DFT results

crystal & theory & remark & result \\
\hline
Ti(N(CH3)2)2Cp adsorbed on Si-terminated C54-TiSi2(111) & rev-vdW-DF2 & this method missed its lab check & formation energy relative to Ti(s), CH₄(g), NH₃(g) and H₂(g) 6.15 eV \\
CCHCO/Ir(211) & optB88-vdW//rev-vdW-DF2 & the same calculation in rev-vdW-DF2 missed its lab check & energy of formation from CH₄(g), H₂O(g) and H₂(g) 3.18 eV \\